At the PBEsol on HSE06 geometries level, a Rh dopant on a Si site in β-Si3N4 (charge 0, spin 1/2, about Cs symmetry, nucleus: Rh with 4 N at 1.84 to 2.00 Å, part of the defect and with the most spin) shows a net spin within the atom's Voronoi cell of 0.511 electrons.
According to rev-vdW-DF2, the reaction Si3H8* → SiH3SiH2* + SiH3* on Si-terminated NbSi2(10-12) precovered with 9.1 Cl per nm² (1.53 nm² cell) (remark: this method missed its lab check on clean surfaces' barriers; the layer has a lower arrangement that the search missed; the surface itself rearranges; the layer rearranges into a higher form than its reference, and a lower one may exist; the search may have missed a lower arrangement of the layer; may include a further rebuilding of the surface; getting through the layer probably has a higher barrier; only an estimate, as no saddle converged) has an Ea,app (from the gas-phase reactant) of 1.03 eV.
According to r2SCAN ΔSCF on r2SCAN+rVV10 geometries, a Si atom (in a molecule with no bond to the surface; bonded to 2 H and 2 N) of intact adsorbed SiH2(NMe2)2 on α-cristobalite SiO2(101) surface with 4.9 single silanol groups per nm² (coverage 0.61 per nm²) (remark: its lab check passed, but had no case like this) has a Si 2p3/2 binding energy (referenced to the vacuum level of the adsorbate-free surface, calibrated to one measured line) of 106.83 eV, a silicon 2p3/2 core-electron binding energy shift (ΔCEBE) from the same level in the substrate of -1.81 eV, an initial-state term of ΔEB(Si 2p3/2) relative to the substrate line of -1.37 eV and a screening component of the substrate-referenced silicon 2p3/2 binding-energy shift of -0.44 eV.
At the HISS level, substitutional aluminum (Al_Hf) near the interface in an amorphous HfO2-on-Al2O3 stack, both layers amorphous (5.5 Å into the amorphous HfO2 from interface 2, at a site bonded to 6 O) (remark: one site in one model; a metastable level in HSE06; involves a charge at which the stack's own anions bond to each other; the same calculation in HSE06 missed its lab check) shows a +1/0 CTL referenced to the VBM of amorphous HfO2 of 1.99 eV.
According to binary-encounter-Bethe (BEB) theory on G0W0 levels//ωB97X-D3(BJ), gaseous In(EtCp)Me (name: (ethylcyclopentadienyl)(methyl)indium) (remark: not checked against measurements) has a total cross section for ionization by electron impact at 8 eV of 0.287 Å², a total cross section for ionization by electron impact at 10 eV of 1.38 Å², a total cross section for ionization by electron impact at 12 eV of 2.73 Å², a total cross section for ionization by electron impact at 15 eV of 5.74 Å², a total cross section for ionization by electron impact at 20 eV of 11.4 Å² and a total cross section for ionization by electron impact at 30 eV of 19.5 Å².
According to DFT-r2SCAN, a Be dopant on a Ga site paired with a Te dopant on an As site in CuAu-I ordered InGaAs2 (In and Ga in alternate (001) planes (the real alloy is mostly random), charge 0) has an avg. Bader charge (2 As sites, 4.3 Å from defect center) of -0.69 e, an avg. Bader charge (2 In sites, 5.0 Å from defect center) of 0.70 e, a Bader charge on a single Ga atom at 5.1 Å from the defect centre of 0.68 e and a Bader charge on a single As atom at 5.6 Å from the defect centre of -0.69 e.
At the PBE0-D3(BJ)/SMD//B3LYP-D4 level, hydrolytic cleavage of the silicon–oxygen bond of the SiO2 model compound Si(OH)3-OSi(OH)F2 facilitated by aqueous H3PO4 (3 further explicit waters, etchant at 1 mol/L, associative path) (remark: this method missed its lab check) shows a Gibbs energy ΔG of transition state 2 (transfer of hydrogen) relative to the infinitely separated reactants at 25 °C of 59.1 kJ/mol.
At the PBEsol ΔSCF on HSE06 geometries level, an N atom (bonded to 1 Ge at 1.90 Å and 3 Ga at 1.98 to 2.00 Å; bonded to the added Ge; 1.5 Å into the GaN from the interface at the Ga face (0001) of GaN) at a Ga dangling bond (backed by three N) with Ge in place of the Ga (charge +1; spin moment 1 μB; 0.9 Å into the GaN from the interface at the Ga face (0001) of GaN) in a stack of Al2SiO5 on (0001)-oriented GaN (remark: atoms' shifts narrowly missed their lab check; one small model of the interface; the mean of any spin-split line) shows a N 1s binding energy shift referenced to the average in the interior of defect-free GaN of 0.79 eV.